Computed values

amorphous InGaZnO4 (cooled at 3 K/ps), Ga atom (neighbours O at 1.81, 1.83, 1.86 and 1.97 Å; nearest metal Zn at 2.87 Å), defect-free, quenched sample 2; LAK ΔSCF on r2SCAN geometries (remark: not checked against measurements; a learned potential made the glass); core-level Ga 2p binding-energy shift (relative to its element's mean in the defect-free film): -0.13 eV